Relaxed structures from a DFT study of these cases:
- interstitial O in Al8Mo3 (C2/m)
- interstitial O next to a vacancy of Al in Al8Mo3 (C2/m)
- interstitial O next to a vacancy of Mo in Al8Mo3 (C2/m)

They can include metastable forms and reference structures, such as a clean host or a free molecule. Learned potentials proposed many of the starting structures, and made any amorphous part.

A periodic cell (Al159Mo60O), relaxed in r2SCAN:
220
Lattice="-6.4852 9.0841 9.8463 6.4852 9.0841 -9.8463 -11.8624 9.0841 -9.8419" pbc="T T T"
Mo -6.891 18.172 -16.34
Al -5.036 16.351 -15.18
Al -3.029 14.534 -14.353
Al -7.614 16.351 -14.36
Al -7.593 19.962 -14.351
Mo -1.18 12.719 -13.201
Mo -5.761 14.536 -13.203
Mo -5.76 18.168 -13.201
Al -3.874 12.723 -12.572
Al -8.457 14.535 -12.583
Al -3.866 16.351 -12.571
Al -8.455 18.158 -12.571
Al -8.457 21.783 -12.553
Al -1.982 10.913 -11.6
Al -6.572 12.721 -11.612
Al -1.978 14.54 -11.605
Al -6.563 16.35 -11.607
Al -6.558 19.977 -11.603
Al -4.608 10.908 -10.728
Al -9.19 12.724 -10.732
Al -0.013 12.749 -10.706
Al -4.606 14.538 -10.727
Al -9.189 16.348 -10.732
Al -4.594 18.162 -10.724
Al -9.191 19.973 -10.724
Al -9.202 23.617 -10.744
Mo -11.844 16.353 -9.85
Mo -7.28 21.799 -9.852
Mo -2.693 9.086 -9.842
Mo -7.274 10.903 -9.841
Mo 1.898 10.919 -9.818
Mo -11.849 12.718 -9.844
Mo -2.703 12.723 -9.837
Mo -7.273 14.536 -9.841
Mo -2.687 16.345 -9.837
Mo -7.273 18.166 -9.842
Al -5.359 9.086 -8.956
Al 3.815 9.084 -8.962
Al -9.94 10.905 -8.955
Al -0.782 10.912 -8.955
Al -5.356 12.724 -8.951
Al -9.936 14.538 -8.957
Al -9.944 18.164 -8.955
Al -5.349 19.975 -8.952
Al -9.947 21.8 -8.96
Al -9.946 25.432 -8.96
Al -0.784 14.607 -8.943
Al -5.349 16.355 -8.946
Al -7.978 9.083 -8.076
Al 1.191 9.089 -8.082
Al -12.56 10.899 -8.084
Al -3.393 10.906 -8.072
Al -7.973 12.721 -8.071
Al 1.097 12.777 -8.086
Al -12.561 14.544 -8.099
Al -3.388 14.543 -8.06
Al -7.972 16.353 -8.07
Al -12.59 18.172 -8.103
Al -3.346 18.158 -8.056
Al -7.974 19.983 -8.075
Al -12.575 21.795 -8.084
Al -7.976 23.616 -8.078
Al -12.568 25.434 -8.082
Al 3.076 10.923 -7.156
Al -6.091 7.264 -7.111
Al 3.083 7.268 -7.12
Al -10.676 9.081 -7.114
Al -1.502 9.084 -7.113
Al -6.092 10.901 -7.108
Al -10.671 12.72 -7.115
Al -1.496 12.738 -7.09
Al -6.089 14.537 -7.102
Al -10.675 16.357 -7.119
Al -6.086 18.169 -7.104
Al -10.683 19.983 -7.117
Al -6.089 21.8 -7.111
Al -10.679 23.615 -7.111
Al -1.46 16.346 -7.048
Mo -8.793 7.265 -6.495
Mo 0.389 7.272 -6.494
Mo -4.204 9.084 -6.492
Mo -8.79 10.901 -6.487
Mo 0.396 10.913 -6.491
Mo -13.371 12.717 -6.491
Mo -4.206 12.715 -6.476
Mo -8.791 14.536 -6.483
Mo -13.373 16.365 -6.497
Mo -4.208 16.355 -6.468
Mo -8.791 18.169 -6.485
Mo -13.381 19.976 -6.494
Mo -4.203 19.984 -6.486
Mo -8.792 21.801 -6.493
Mo -13.375 23.617 -6.494
Mo 0.294 14.539 -6.182
Al -6.938 5.449 -5.329
Al 2.24 5.447 -5.344
Al -2.347 7.267 -5.334
Al -6.938 9.079 -5.33
Al 2.247 9.092 -5.344
Al -11.51 10.897 -5.332
Al -2.37 10.885 -5.331
Al 2.242 12.594 -5.272
Al -6.937 12.716 -5.326
Al -11.503 14.538 -5.331
Al -2.371 14.539 -5.316
Al -6.937 16.355 -5.325
Al -11.521 18.175 -5.337
Al -2.359 18.195 -5.322
Al -6.939 19.989 -5.33
Al -11.528 21.797 -5.337
Al -0.338 5.45 -4.521
Al -4.927 7.262 -4.512
Al -9.508 9.077 -4.503
Al -0.34 9.086 -4.514
Al -4.938 10.891 -4.502
Al -0.377 12.604 -4.485
Al -9.511 12.712 -4.502
Al -14.069 14.536 -4.462
Al -4.942 14.533 -4.494
Al -9.514 16.356 -4.505
Al -0.381 16.458 -4.497
Al -14.094 18.189 -4.518
Al -4.935 18.179 -4.498
Al -9.514 19.993 -4.506
Al -14.105 21.796 -4.517
Al -4.926 21.808 -4.512
Mo 1.518 3.636 -3.362
Mo -3.061 5.453 -3.385
Mo -7.661 7.265 -3.361
Mo 1.52 7.269 -3.364
Mo -3.071 9.08 -3.37
Mo -7.664 10.894 -3.351
Mo -12.25 12.718 -3.354
Mo -3.089 12.704 -3.351
Mo 1.505 14.522 -3.422
Mo -12.254 16.349 -3.355
Mo -12.248 19.984 -3.353
Mo -3.082 19.991 -3.351
Mo 1.511 10.886 -3.348
Mo -7.665 14.533 -3.348
Mo -3.097 16.367 -3.339
Mo -7.665 18.175 -3.346
Al -1.185 3.635 -2.751
Al -1.211 14.536 -2.776
Al -5.762 5.45 -2.716
Al -1.183 7.266 -2.745
Al -5.769 9.076 -2.72
Al -10.349 10.891 -2.72
Al -1.202 10.877 -2.701
Al -5.78 12.705 -2.713
Al -10.355 14.532 -2.725
Al -14.954 16.37 -2.719
Al -5.779 16.358 -2.719
Al -10.359 18.174 -2.728
Al -1.201 18.19 -2.703
Al -14.946 19.992 -2.728
Al -5.779 20.002 -2.721
Al 0.702 1.832 -1.765
Al -3.877 3.639 -1.779
Al 0.702 5.451 -1.78
Al -3.878 7.27 -1.768
Al 0.702 9.072 -1.768
Al -3.889 10.887 -1.759
Al -8.46 12.709 -1.754
Al 0.712 12.714 -1.776
Al -13.044 14.534 -1.753
Al -3.9 14.531 -1.767
Al 0.714 16.347 -1.78
Al -8.469 16.354 -1.761
Al -13.056 18.173 -1.763
Al -3.895 18.184 -1.752
Al -8.436 9.069 -1.739
Al -1.919 1.827 -0.887
Al -1.913 5.454 -0.901
Al -6.446 7.253 -0.87
Al -1.923 9.073 -0.891
Al -6.502 10.874 -0.861
Al -11.085 12.71 -0.881
Al -1.923 12.721 -0.892
Al -6.508 14.532 -0.88
Al -1.923 16.346 -0.893
Al -11.092 16.354 -0.884
Al -15.681 18.177 -0.881
Al -6.507 18.177 -0.877
Mo -4.556 5.434 -0.114
Mo -4.568 9.098 -0.034
Mo -9.176 10.896 0.005
Mo 0.003 10.902 -0.014
Mo -4.59 12.719 0.005
Mo -9.177 14.534 0.001
Mo -0.004 14.532 -0.019
Mo -13.767 16.35 -0.005
Mo -4.591 16.354 0.005
Al -2.706 7.267 0.848
Al -2.643 3.636 0.86
Al -7.172 8.992 0.935
Al -2.684 10.892 0.882
Al -7.249 12.708 0.891
Al -11.841 14.531 0.889
Al -2.675 14.531 0.885
Al -7.255 16.352 0.89
Al -5.302 10.844 1.766
Al -9.868 12.711 1.772
Al -5.293 14.528 1.766
Al -9.877 16.35 1.769
O -4.8 5.402 2.077
Al -3.478 9.021 2.651
Al -7.971 10.887 2.724
Al -3.408 12.705 2.722
Al -7.984 14.531 2.734
Al -3.223 5.492 2.881
Mo -10.689 14.533 3.349
Mo -6.119 9.09 3.413
Mo -6.095 12.714 3.351
Al -4.247 10.877 4.491
Al -8.831 12.709 4.509
Al -4.297 7.402 4.555
Al -6.824 10.897 5.322
Mo -4.977 9.103 6.515
Mo -6.486 9.083 9.839

A periodic cell (Al159Mo60O), relaxed in r2SCAN:
220
Lattice="-6.4852 9.0841 9.8463 6.4852 9.0841 -9.8463 -11.8624 9.0841 -9.8419" pbc="T T T"
Mo -6.889 18.158 -16.343
Al -5.039 16.348 -15.176
Al -3.03 14.542 -14.352
Al -7.615 16.349 -14.357
Al -7.597 19.96 -14.355
Mo -1.176 12.729 -13.183
Mo -5.767 14.536 -13.198
Mo -5.764 18.164 -13.198
Al -3.877 12.73 -12.572
Al -8.463 14.537 -12.576
Al -3.879 16.35 -12.562
Al -8.456 18.159 -12.571
Al -8.447 21.79 -12.572
Al -1.983 10.924 -11.584
Al -6.574 12.726 -11.603
Al -2.004 14.538 -11.609
Al -6.574 16.351 -11.605
Al -6.562 19.977 -11.602
Al -4.61 10.913 -10.719
Al -9.198 12.725 -10.728
Al -0.036 12.794 -10.653
Al -4.617 14.544 -10.719
Al -9.198 16.35 -10.725
Al -4.609 18.159 -10.72
Al -9.191 19.982 -10.729
Al -9.193 23.62 -10.748
Mo -2.726 16.344 -9.887
Mo -2.69 9.087 -9.837
Mo -7.281 10.902 -9.841
Mo 1.894 10.909 -9.837
Mo -2.685 12.742 -9.795
Mo -7.291 14.536 -9.837
Mo -11.863 16.353 -9.837
Mo -7.288 18.169 -9.84
Mo -7.278 21.802 -9.847
Al -5.368 9.075 -8.959
Al 3.82 9.069 -8.979
Al -9.948 10.899 -8.958
Al -0.761 10.905 -8.962
Al -9.947 18.174 -8.953
Al -9.942 21.808 -8.963
Al -9.944 25.433 -8.966
Al -5.372 12.733 -8.946
Al -9.949 14.536 -8.949
Al -5.378 16.361 -8.938
Al -5.348 19.967 -8.945
Al -0.849 14.715 -8.815
Al -7.986 9.078 -8.079
Al 1.199 9.081 -8.085
Al -12.561 10.891 -8.083
Al -3.451 10.895 -8.093
Al -7.992 12.715 -8.071
Al -12.551 14.536 -8.057
Al -7.989 16.356 -8.065
Al -12.56 18.183 -8.076
Al -7.978 19.991 -8.073
Al -12.559 21.815 -8.089
Al -7.973 23.618 -8.076
Al -12.56 25.433 -8.088
Al 1.219 12.741 -8.036
Al -3.436 14.61 -8.043
Al -3.361 18.083 -8.026
Al -6.096 7.262 -7.107
Al 3.085 7.266 -7.118
Al -10.679 9.075 -7.11
Al -1.513 9.089 -7.125
Al -6.112 10.89 -7.115
Al 3.101 10.879 -7.138
Al -1.566 12.612 -7.123
Al -10.679 12.709 -7.107
Al -6.133 14.533 -7.105
Al -10.678 16.361 -7.105
Al -6.113 18.183 -7.101
Al -10.677 19.999 -7.108
Al -6.088 21.797 -7.108
Al -10.676 23.623 -7.112
O -1.401 14.475 -6.946
Mo -8.793 7.264 -6.492
Mo 0.381 7.274 -6.498
Mo -4.214 9.079 -6.486
Mo -8.798 10.892 -6.487
Mo 0.389 10.902 -6.49
Mo -13.356 12.698 -6.481
Mo -4.252 12.703 -6.476
Mo -8.805 14.532 -6.479
Mo -13.349 16.369 -6.475
Mo -8.8 18.181 -6.48
Mo -13.359 20.008 -6.491
Mo -4.199 19.968 -6.483
Mo -8.792 21.808 -6.487
Mo -13.376 23.624 -6.498
Mo -4.33 16.357 -6.377
Mo 0.605 14.526 -6.269
Al -2.499 14.594 -5.384
Al -2.307 18.135 -5.397
Al -6.937 5.446 -5.326
Al 2.235 5.453 -5.338
Al -2.353 7.268 -5.334
Al -6.943 9.073 -5.326
Al 2.243 9.079 -5.337
Al -11.514 10.889 -5.329
Al -2.381 10.864 -5.331
Al 2.301 12.641 -5.336
Al -6.963 12.694 -5.328
Al -11.499 14.534 -5.333
Al -6.952 16.367 -5.332
Al -11.509 18.181 -5.329
Al -6.951 20.002 -5.319
Al -11.522 21.813 -5.331
Al -0.342 5.453 -4.514
Al -4.933 7.262 -4.503
Al -9.516 9.072 -4.501
Al -0.342 9.08 -4.513
Al -4.951 10.883 -4.502
Al -0.298 12.594 -4.47
Al -9.522 12.705 -4.496
Al -14.058 14.536 -4.5
Al -5.013 14.473 -4.493
Al -9.521 16.357 -4.498
Al -0.263 16.487 -4.524
Al -14.077 18.199 -4.505
Al -4.935 18.24 -4.491
Al -9.518 19.999 -4.497
Al -14.099 21.811 -4.512
Al -4.927 21.803 -4.502
Mo 1.514 3.643 -3.355
Mo 1.512 7.269 -3.357
Mo -3.075 9.081 -3.352
Mo 1.516 10.889 -3.357
Mo -3.06 12.729 -3.402
Mo 1.525 14.533 -3.424
Mo -3.072 16.354 -3.444
Mo -3.074 19.991 -3.362
Mo -3.076 5.454 -3.347
Mo -7.66 7.265 -3.349
Mo -7.662 10.886 -3.339
Mo -12.241 12.712 -3.346
Mo -7.664 14.524 -3.341
Mo -12.237 16.353 -3.346
Mo -7.666 18.186 -3.336
Mo -12.239 19.997 -3.343
Al -1.18 14.546 -2.829
Al -1.188 3.641 -2.734
Al -5.779 5.455 -2.717
Al -1.186 7.266 -2.731
Al -5.774 9.075 -2.715
Al -10.357 10.887 -2.719
Al -1.193 10.877 -2.695
Al -5.794 12.683 -2.683
Al -10.354 14.526 -2.718
Al -14.933 16.363 -2.727
Al -5.792 16.364 -2.749
Al -10.354 18.18 -2.718
Al -1.188 18.193 -2.712
Al -14.94 20.001 -2.727
Al -5.787 20.018 -2.683
Al 0.705 1.831 -1.766
Al -3.897 3.647 -1.754
Al 0.7 5.454 -1.767
Al -3.891 7.266 -1.754
Al 0.706 9.076 -1.762
Al -3.891 10.9 -1.772
Al 0.729 12.727 -1.781
Al -13.045 14.532 -1.76
Al -3.888 14.54 -1.808
Al 0.722 16.349 -1.792
Al -8.482 16.353 -1.766
Al -13.053 18.174 -1.763
Al -3.879 18.171 -1.784
Al -8.467 9.075 -1.748
Al -8.467 12.698 -1.743
Al -1.925 1.831 -0.885
Al -1.921 5.457 -0.878
Al -6.504 7.265 -0.862
Al -1.924 9.072 -0.875
Al -11.087 12.703 -0.872
Al -1.91 12.746 -0.916
Al -6.506 14.541 -0.887
Al -1.913 16.335 -0.921
Al -11.09 16.35 -0.882
Al -15.677 18.174 -0.888
Al -6.504 18.165 -0.884
Al -6.524 10.831 -0.825
Mo -0.005 3.637 0.002
Mo -4.591 5.468 0.035
Mo -4.571 9.078 0.015
Mo -9.181 10.878 0.028
Mo -0.002 10.911 -0.019
Mo -4.586 12.727 -0.017
Mo -9.175 14.532 0.008
Mo -0.001 14.541 -0.025
Mo -13.762 16.349 -0.002
Mo -4.586 16.35 -0.02
Mo -0.005 18.163 -0.02
Al -2.665 3.644 0.897
Al -2.663 7.267 0.906
Al -2.661 10.924 0.871
Al -7.257 12.717 0.888
Al -11.84 14.528 0.892
Al -2.671 14.538 0.873
Al -7.26 16.351 0.889
Al -7.28 8.911 1.035
Al -5.293 10.907 1.756
Al -9.868 12.705 1.782
Al -5.29 14.537 1.761
Al -9.882 16.347 1.772
Al -5.237 7.276 1.871
Al -3.377 9.129 2.719
Al -7.97 10.874 2.711
Al -3.399 12.727 2.73
Al -7.99 14.535 2.733
Al -3.353 5.449 2.764
Mo -6.1 12.729 3.35
Mo -6.023 9.141 3.394
Mo -10.69 14.53 3.361
Al -4.177 7.351 4.502
Al -4.244 10.909 4.501
Al -8.831 12.711 4.505
Al -6.825 10.914 5.328
Mo -4.956 9.101 6.501

A periodic cell (Al159Mo60O), relaxed in r2SCAN:
220
Lattice="-6.4852 9.0841 9.8463 6.4852 9.0841 -9.8463 -11.8624 9.0841 -9.8419" pbc="T T T"
Mo -6.891 18.165 -16.338
Al -5.039 16.351 -15.175
Al -3.027 14.541 -14.352
Al -7.617 16.351 -14.356
Al -7.616 19.981 -14.356
Mo -1.175 12.726 -13.194
Mo -5.767 14.536 -13.202
Mo -5.767 18.167 -13.202
Al -3.875 12.728 -12.57
Al -8.462 14.536 -12.576
Al -3.877 16.351 -12.563
Al -8.462 18.167 -12.576
Al -8.459 21.798 -12.578
Al -1.983 10.916 -11.598
Al -6.572 12.723 -11.607
Al -1.979 14.539 -11.605
Al -6.579 16.351 -11.61
Al -6.572 19.98 -11.607
Al -4.605 10.912 -10.724
Al -9.194 12.719 -10.73
Al -0.038 12.788 -10.676
Al -4.613 14.545 -10.729
Al -9.196 16.351 -10.728
Al -4.613 18.158 -10.729
Al -9.194 19.983 -10.73
Al -9.191 23.618 -10.734
Mo 1.896 10.9 -9.851
Mo -2.729 16.351 -9.899
Mo -2.689 9.085 -9.843
Mo -7.275 10.903 -9.839
Mo -2.697 12.731 -9.833
Mo -7.285 14.534 -9.839
Mo -11.86 16.351 -9.841
Mo -7.285 18.168 -9.839
Mo -7.275 21.8 -9.839
Al -5.354 9.087 -8.955
Al 3.812 9.084 -8.961
Al -9.944 10.899 -8.957
Al -0.768 10.893 -8.969
Al -5.353 12.733 -8.951
Al -9.946 14.534 -8.953
Al -9.946 18.169 -8.953
Al -5.353 19.969 -8.951
Al -9.944 21.804 -8.957
Al -9.944 25.435 -8.959
Al -5.371 16.351 -8.94
Al -0.809 14.701 -8.827
Al -7.975 9.084 -8.075
Al 1.196 9.083 -8.08
Al -12.563 10.894 -8.081
Al -3.386 10.91 -8.075
Al -7.981 12.717 -8.073
Al 1.196 12.718 -8.088
Al -12.565 14.532 -8.072
Al -3.399 14.601 -8.071
Al -7.983 16.351 -8.066
Al -3.399 18.102 -8.071
Al -12.565 18.17 -8.072
Al -7.981 19.985 -8.073
Al -12.563 21.808 -8.081
Al -7.975 23.619 -8.075
Al -12.562 25.435 -8.079
Al -1.479 12.731 -7.181
Al -6.088 7.267 -7.109
Al 3.083 7.267 -7.115
Al -10.676 9.081 -7.107
Al -1.503 9.086 -7.112
Al -6.084 10.907 -7.112
Al 3.086 10.898 -7.114
Al -10.678 12.712 -7.108
Al -6.105 14.531 -7.101
Al -10.679 16.351 -7.108
Al -6.105 18.172 -7.101
Al -10.678 19.991 -7.108
Al -6.084 21.796 -7.112
Al -10.676 23.622 -7.107
Mo -8.789 7.267 -6.492
Mo 0.382 7.267 -6.491
Mo -4.199 9.09 -6.489
Mo -8.789 10.898 -6.487
Mo 0.386 10.893 -6.497
Mo -13.365 12.707 -6.487
Mo -4.185 12.741 -6.489
Mo -8.797 14.528 -6.481
Mo 0.451 14.47 -6.453
Mo -13.362 16.351 -6.48
Mo -8.797 18.175 -6.481
Mo -13.365 19.996 -6.487
Mo -4.185 19.961 -6.489
Mo -8.789 21.805 -6.487
Mo -13.376 23.622 -6.492
Mo -4.296 16.351 -6.371
Al -2.258 14.463 -5.41
O -2.342 16.351 -5.414
Al -2.258 18.24 -5.41
Al -6.933 5.447 -5.33
Al 2.236 5.453 -5.337
Al -2.347 7.267 -5.334
Al -6.933 9.087 -5.33
Al 2.236 9.082 -5.337
Al -11.523 10.895 -5.33
Al -2.338 10.92 -5.348
Al -6.954 12.701 -5.327
Al 2.242 12.715 -5.346
Al -11.516 14.532 -5.332
Al -6.939 16.351 -5.333
Al -11.516 18.17 -5.332
Al -6.954 20.002 -5.327
Al -11.523 21.808 -5.33
Al -0.219 16.351 -4.585
Al -0.342 5.447 -4.515
Al -4.926 7.267 -4.509
Al -9.513 9.077 -4.505
Al -0.342 9.088 -4.515
Al -4.922 10.909 -4.508
Al -9.52 12.708 -4.5
Al -0.325 12.687 -4.516
Al -4.964 14.439 -4.489
Al -14.086 14.527 -4.506
Al -9.517 16.351 -4.504
Al -14.086 18.176 -4.506
Al -4.964 18.264 -4.489
Al -9.52 19.995 -4.5
Al -14.101 21.806 -4.51
Al -4.922 21.793 -4.508
Mo 1.516 3.638 -3.355
Mo -3.072 5.449 -3.358
Mo -7.657 7.267 -3.358
Mo 1.512 7.267 -3.357
Mo -3.072 9.085 -3.358
Mo 1.516 10.897 -3.355
Mo -3.07 12.723 -3.369
Mo 1.519 14.541 -3.353
Mo -3.131 16.351 -3.391
Mo -3.07 19.98 -3.369
Mo -7.66 10.893 -3.347
Mo -12.244 12.713 -3.349
Mo -7.66 14.523 -3.348
Mo -12.242 16.351 -3.347
Mo -7.66 18.18 -3.348
Mo -12.244 19.989 -3.349
Al -1.187 3.639 -2.727
Al -5.77 5.452 -2.728
Al -1.185 7.267 -2.735
Al -5.77 9.082 -2.728
Al -10.361 10.891 -2.723
Al -1.187 10.896 -2.727
Al -5.787 12.682 -2.679
Al -10.357 14.528 -2.723
Al -1.183 14.533 -2.733
Al -14.937 16.351 -2.726
Al -5.783 16.351 -2.748
Al -10.357 18.175 -2.723
Al -1.183 18.17 -2.733
Al -14.944 19.988 -2.732
Al -5.787 20.02 -2.679
Al 0.709 1.819 -1.772
Al -3.89 3.641 -1.764
Al 0.702 5.453 -1.768
Al -3.885 7.267 -1.763
Al -8.465 9.08 -1.759
Al 0.702 9.082 -1.768
Al -3.89 10.894 -1.764
Al -8.468 12.703 -1.751
Al 0.709 12.715 -1.772
Al -13.052 14.531 -1.761
Al -3.885 14.532 -1.774
Al -8.48 16.351 -1.772
Al 0.708 16.351 -1.772
Al -13.052 18.172 -1.761
Al -3.885 18.171 -1.774
Al -1.922 1.816 -0.893
Al -1.921 5.457 -0.883
Al -6.503 7.267 -0.877
Al -1.921 9.078 -0.883
Al -11.09 12.707 -0.878
Al -1.922 12.719 -0.893
Al -6.506 14.543 -0.887
Al -11.092 16.351 -0.882
Al -1.937 16.351 -0.891
Al -15.676 18.169 -0.887
Al -6.506 18.159 -0.887
Al -6.523 10.831 -0.83
Mo -0.001 3.63 -0.005
Mo -4.575 5.46 0.013
Mo -4.575 9.074 0.013
Mo -9.182 10.887 0.014
Mo -0.001 10.904 -0.005
Mo -4.589 12.718 -0.004
Mo -9.175 14.534 0.003
Mo -0.007 14.539 -0.015
Mo -13.76 16.351 0.004
Mo -4.594 16.351 0.001
Mo -0.007 18.164 -0.015
Al -2.666 3.631 0.885
Al -2.673 7.267 0.9
Al -2.666 10.904 0.885
Al -7.253 12.726 0.877
Al -11.839 14.531 0.892
Al -2.673 14.534 0.885
Al -7.26 16.351 0.892
Al -7.295 8.918 1.019
Al -5.292 7.267 1.845
Al -5.29 10.901 1.758
Al -9.871 12.708 1.771
Al -5.289 14.536 1.767
Al -9.877 16.351 1.772
Al -3.393 5.432 2.73
Al -3.393 9.103 2.73
Al -7.964 10.888 2.665
Al -3.399 12.721 2.733
Al -7.988 14.532 2.734
Mo -6.099 12.726 3.35
Mo -6.034 9.148 3.393
Mo -10.685 14.529 3.358
Al -4.2 7.267 4.484
Al -4.243 10.904 4.5
Al -8.824 12.699 4.498
Al -6.81 10.931 5.331
Mo -4.966 9.078 6.493

A periodic cell (Al159Mo60O), relaxed in r2SCAN:
220
Lattice="-6.4852 9.0841 9.8463 6.4852 9.0841 -9.8463 -11.8624 9.0841 -9.8419" pbc="T T T"
Mo -6.886 18.158 -16.343
Al -5.032 16.353 -15.183
Al -3.025 14.538 -14.356
Al -7.608 16.348 -14.361
Al -7.592 19.954 -14.355
Mo -1.174 12.726 -13.192
Mo -5.752 14.539 -13.196
Mo -5.753 18.161 -13.194
Al -3.87 12.726 -12.578
Al -8.456 14.537 -12.58
Al -3.868 16.35 -12.577
Al -8.453 18.157 -12.575
Al -8.446 21.787 -12.587
Al -1.991 10.912 -11.606
Al -6.574 12.725 -11.61
Al -1.984 14.538 -11.598
Al -6.569 16.349 -11.607
Al -6.565 19.978 -11.608
Al -9.181 23.622 -10.762
Al -4.606 10.907 -10.729
Al -9.193 12.719 -10.732
Al -0.012 12.727 -10.719
Al -4.597 14.539 -10.719
Al -9.189 16.347 -10.726
Al -4.599 18.163 -10.72
Al -9.184 19.978 -10.73
Mo -2.689 9.087 -9.843
Mo -7.267 10.908 -9.839
Mo 1.899 10.898 -9.845
Mo -2.675 12.726 -9.816
Mo -7.264 14.539 -9.83
Mo -11.859 16.348 -9.836
Mo -2.673 16.349 -9.809
Mo -7.267 18.164 -9.834
Mo -7.274 21.8 -9.849
Al -5.361 9.084 -8.96
Al 3.822 9.069 -8.976
Al -9.944 10.899 -8.964
Al -0.764 10.89 -8.961
Al -9.944 14.533 -8.952
Al -9.943 18.167 -8.953
Al -5.353 19.985 -8.951
Al -9.94 21.811 -8.97
Al -9.941 25.435 -8.979
Al -5.356 12.722 -8.95
Al -0.745 14.543 -8.933
Al -5.346 16.352 -8.936
Al -7.983 9.082 -8.085
Al 1.199 9.075 -8.086
Al -12.562 10.892 -8.086
Al -3.404 10.894 -8.079
Al -7.985 12.717 -8.077
Al 1.205 12.716 -8.061
Al -12.563 14.529 -8.069
Al -3.39 14.545 -8.059
Al -7.98 16.352 -8.072
Al -12.567 18.173 -8.077
Al -3.392 18.168 -8.057
Al -7.978 19.988 -8.077
Al -12.561 21.817 -8.1
Al -7.974 23.622 -8.084
Al -12.556 25.433 -8.096
Al -6.094 7.267 -7.114
Al 3.086 7.266 -7.121
Al -10.676 9.077 -7.124
Al -1.507 9.076 -7.118
Al -6.097 10.895 -7.112
Al 3.096 10.871 -7.148
Al -10.679 12.712 -7.112
Al -1.499 12.688 -7.143
Al -6.092 14.533 -7.102
Al -10.681 16.352 -7.109
Al -1.431 16.377 -7.054
Al -6.089 18.174 -7.1
Al -10.678 19.995 -7.116
Al -6.092 21.809 -7.111
Al -10.673 23.625 -7.114
Mo -8.791 7.266 -6.495
Mo 0.382 7.273 -6.491
Mo -4.208 9.084 -6.488
Mo -8.792 10.897 -6.49
Mo 0.388 10.886 -6.486
Mo -13.379 12.703 -6.487
Mo -4.197 12.721 -6.479
Mo -8.788 14.535 -6.486
Mo -13.373 16.356 -6.487
Mo -8.788 18.171 -6.489
Mo -13.368 20.002 -6.499
Mo -4.205 19.991 -6.484
Mo -8.791 21.808 -6.495
Mo -13.37 23.626 -6.505
Mo 0.431 14.502 -6.427
Mo -4.166 16.346 -6.409
Al -6.935 5.455 -5.33
Al 2.238 5.456 -5.339
Al -2.351 7.27 -5.329
Al -6.939 9.077 -5.331
Al 2.243 9.075 -5.339
Al -11.514 10.888 -5.338
Al -2.379 10.865 -5.329
Al 2.291 12.615 -5.348
Al -6.955 12.701 -5.33
Al -11.524 14.531 -5.333
Al -2.434 14.495 -5.328
Al -6.962 16.357 -5.325
Al -11.522 18.179 -5.337
Al -2.337 18.229 -5.342
Al -6.943 20.001 -5.328
Al -11.519 21.81 -5.338
Al -0.337 5.455 -4.512
Al -4.929 7.265 -4.505
Al -9.512 9.078 -4.509
Al -0.344 9.087 -4.504
Al -4.947 10.889 -4.502
Al -0.367 12.501 -4.501
Al -9.524 12.713 -4.506
Al -14.104 14.543 -4.507
Al -4.989 14.479 -4.486
Al -9.531 16.354 -4.505
Al -14.1 18.186 -4.515
Al -4.946 18.223 -4.501
Al -9.518 19.993 -4.51
Al -14.093 21.812 -4.516
Al -4.926 21.809 -4.504
O -0.385 14.396 -4.436
Mo 1.519 3.644 -3.356
Mo -3.072 5.453 -3.351
Mo 1.518 7.269 -3.353
Mo 1.513 10.887 -3.358
Mo -12.239 12.708 -3.354
Mo -3.105 12.693 -3.354
Mo -7.67 14.529 -3.354
Mo 1.576 14.509 -3.443
Mo -12.242 16.357 -3.358
Mo -3.205 16.352 -3.4
Mo -7.669 18.179 -3.352
Mo -12.239 19.997 -3.353
Mo -3.084 19.987 -3.365
Mo -7.658 7.265 -3.343
Mo -3.077 9.077 -3.345
Mo -7.663 10.891 -3.346
Al -1.137 18.045 -2.888
Al -1.257 14.638 -2.81
Al -14.947 16.362 -2.753
Al -1.186 3.634 -2.738
Al -5.768 5.452 -2.723
Al -1.184 7.266 -2.731
Al -5.773 9.076 -2.721
Al -10.355 10.892 -2.727
Al -1.202 10.871 -2.667
Al -5.791 12.697 -2.704
Al -10.363 14.533 -2.732
Al -5.801 16.362 -2.73
Al -10.361 18.178 -2.732
Al -14.942 19.999 -2.734
Al -5.778 20.001 -2.715
Al 0.684 1.815 -1.785
Al -3.873 3.632 -1.76
Al 0.702 5.451 -1.769
Al -3.885 7.262 -1.755
Al 0.707 9.073 -1.76
Al -3.891 10.889 -1.754
Al -8.48 12.713 -1.764
Al 0.748 12.717 -1.772
Al -13.058 14.536 -1.778
Al -3.912 14.533 -1.78
Al -8.487 16.355 -1.774
Al 0.748 16.362 -1.818
Al -13.063 18.175 -1.774
Al -3.878 18.175 -1.772
Al -8.468 9.077 -1.75
Al -1.904 1.773 -0.928
Al -1.915 5.45 -0.884
Al -6.495 7.267 -0.869
Al -1.924 9.061 -0.869
Al -6.51 10.892 -0.874
Al -11.093 12.716 -0.885
Al -1.906 12.751 -0.928
Al -6.516 14.54 -0.89
Al -11.097 16.355 -0.89
Al -1.92 16.376 -0.933
Al -15.678 18.18 -0.903
Al -6.508 18.169 -0.889
Mo -0.004 14.548 -0.06
Mo 0.002 3.631 -0.004
Mo -4.58 5.451 0.011
Mo -4.584 9.081 0.01
Mo -9.173 10.899 0.01
Mo 0.001 10.906 -0.015
Mo -4.589 12.725 -0.009
Mo -9.177 14.537 -0.001
Mo -13.758 16.352 -0.005
Mo -4.595 16.354 -0.012
Al -2.663 3.623 0.877
Al -2.674 7.256 0.902
Al -7.243 9.088 0.909
Al -2.661 10.922 0.871
Al -7.256 12.73 0.886
Al -11.844 14.537 0.885
Al -2.671 14.55 0.861
Al -7.26 16.352 0.885
Al -5.288 7.271 1.825
Al -5.28 10.92 1.765
Al -9.876 12.724 1.772
Al -5.29 14.544 1.762
Al -9.881 16.351 1.768
Al -3.396 9.103 2.715
Al -7.981 10.924 2.722
Al -3.396 12.734 2.721
Al -7.991 14.54 2.738
Al -3.396 5.454 2.763
Mo -6.084 9.147 3.34
Mo -6.099 12.739 3.351
Mo -10.692 14.538 3.358
Al -4.32 7.375 4.52
Al -4.236 10.924 4.503
Al -8.831 12.723 4.516
Al -6.811 10.908 5.328
Mo -4.942 9.124 6.489
Mo -6.477 9.075 9.836
